DFT results

Q: What does a learned potential, on a structure that it relaxed and DFT didn't give for NiYCa (#63) (partner: Ru(0001), face: (0 1 0))?
A: The ML force field W_adh for the interface with Ru(0001) (MLFF-optimised structure, not re-optimised by DFT) is 2.26 J m-2, the wetting ratio with the ruthenium (0001) surface predicted by a machine-learning force field on a geometry optimised by that force field and not by DFT is 0.347 and the interfacial energy γ_int against Ru(0001) computed and optimized with a machine learning interatomic potential without DFT optimization is 1.48 J m-2.